Simulation summary

InAlPAs (space group Pmm2), neutral Al vacancy (next to 4 As), 32-atom cell
functional: WC
computed maximum bandgap in the neighbourhood of the Fermi energy: 0.866 eV
computed E_gap (HOMO-LUMO): 0.000 eV

AlGa2Sc2N5 (space group C2/m)
functional: HISS+SOC
computed maximum bandgap in the neighbourhood of the Fermi energy: 3.450 eV
computed E_gap (HOMO-LUMO): 3.450 eV

CN (space group Pnnm), Be substituting for N, 6.25% Be
functional: GGA-PBEsol
remark: doubtful: the moment doesn't fit the electron count, so bands are partly filled on this k-mesh
computed maximum bandgap in the neighbourhood of the Fermi energy: 2.433 eV
computed E_gap (HOMO-LUMO): 0.000 eV

Zn4Mg3S5Se2 (space group R3m)
functional: HSE
computed maximum bandgap in the neighbourhood of the Fermi energy: 2.964 eV
computed E_gap (HOMO-LUMO): 2.964 eV

WMo3Se3Te5 (space group P1), Br substituting for Te (site 2 of 5), 1 in 10
functional: HSE
computed maximum bandgap in the neighbourhood of the Fermi energy: 0.556 eV
computed E_gap (HOMO-LUMO): 0.000 eV
total magnetic moment per cell: 1 μ_B
maximum local spin moment: 0.413 μ_B

zirconium germanate (ZrGeO4) (space group C2/c), Cu substitutional on Zr (Cu_Zr), 1 out of 4
functional: HSE
computed maximum bandgap in the neighbourhood of the Fermi energy: 3.489 eV
computed E_gap (HOMO-LUMO): 0.000 eV
total magnetic moment per cell: 3 μ_B
maximum local spin moment: 1.000 μ_B

Cs4SSe (space group R-3m), N substitutional on S (N_S), 1 out of 4
functional: HISS
computed maximum bandgap in the neighbourhood of the Fermi energy: 1.914 eV
computed E_gap (HOMO-LUMO): 1.914 eV
total magnetic moment per cell: 1 μ_B
maximum local spin moment: 0.976 μ_B

Nb2PbLi5O8 (space group P2), distant pair
functional: HSE
computed maximum bandgap in the neighbourhood of the Fermi energy: 1.800 eV
computed E_gap (HOMO-LUMO): 0.761 eV